Computed values

DFT-PBEsol run on AgAuAl2O4(11-20) slab (P-6m2, hexagonal), 7.2 Å film finished: ionization energy = 4.4 eV
DFT-PBEsol run on NaSO2Br(010) slab (P2_1/m, monoclinic), 11.0 Å film finished: ionization energy = 6.2 eV
DFT-r2SCAN run on LaZrSbO6(11-20) slab (P312, trigonal), 8.1 Å film finished: ionization energy = 6.9 eV
DFT-PBEsol run on Cu2ZnSnSeTe3(010) slab (Cm, monoclinic), 12.7 Å film finished: ionization energy = 4.7 eV
DFT (LDA) run on Ni2Ge3O8(100) slab (C2/m, monoclinic), 4.7 Å film finished: ionization energy = 5.8 eV
DFT-r2SCAN run on Na3Ba3AsSb2(10-10) slab (P-62m, hexagonal), 7.2 Å film finished: ionization energy = 2.9 eV
WC run on Cs2SnHg2Te4 (C2/m), (010) surface, 9.4 Å film finished: ionization energy = 3.9 eV
SCAN run on ilmenite-type MgGeO3(10-11) slab, 16.4 Å film finished: ionization energy = 6.2 eV
DFT (LDA) run on CaAl2Te4, (100) slab, about 12 Å thick (on the ordered crystal's own axes), with S for the outermost Te finished: ionization energy = 5.9 eV
AM05 run on RbKSb2S4(100) slab (C2, monoclinic), 19.0 Å film finished: ionization energy = 4.4 eV
HISS run on LaSbO4(001) slab (C2/c, monoclinic), 8.2 Å film finished: ionization energy = 7.4 eV
DFT-HSE06 run on CdHgTe2, (001) slab, about 12 Å thick (on the ordered crystal's own axes), with S for the outermost Te finished: ionization energy = 5.3 eV